{"compound": "a-Si:H with C_H = 10 at.% (simulation cell: H12Si108)", "system": "reaction Si-H + CH3OH → Si-OCH3 + H2 of one molecule with one Si-H bond, at one 1.49 Å bond picked as typical, with the attacked Si bonded to 1 H and 3 Si, and the leaving H to 1 Si", "method": "rev-vdW-DF2 on r²SCAN+rVV10 geometries", "remark": "the same calculation in r2SCAN+rVV10 missed its lab check on reaction energies; a learned potential made the glass; some cells of the glass have a lower form", "net reaction energy (zero at infinitely separated molecule and glass, byproduct evolved as free gas, exothermic negative) [eV]": -0.14}
{"compound": "splitting of surface-bound SiF2I2 into surface-bound SiFI2 and one fluorine adatom on the molybdenum/silicon-terminated (110) face of tetragonal MoSi2", "method": "RPBE//rev-vdW-DF2", "remark": "not checked against measurements", "ΔE of reaction with adsorbates at infinite separation [eV]": -0.38}
{"compound": "conversion of adsorbed CH2CH(CH2)O and adsorbed oxygen into adsorbed CH2CH(CH)O and adsorbed OH on Pt(111)", "method": "RPBE//rev-vdW-DF2", "remark": "not checked against measurements", "ΔE of reaction with adsorbates at infinite separation [eV]": 0.57}
{"compound": "reaction Si2H6* → 2 SiH3* on Rh(111) precovered with 2.5 Me-amd per nm²", "system": "1.57 nm² cell, Me-amd: N,N'-dimethylacetamidinate", "method": "rev-vdW-DF2", "remark": "not checked against measurements; it may split as it lands; a bond is so stretched that an adsorbate may be little more than its pieces", "ΔE of reaction with adsorbates at infinite separation [eV]": -4.47}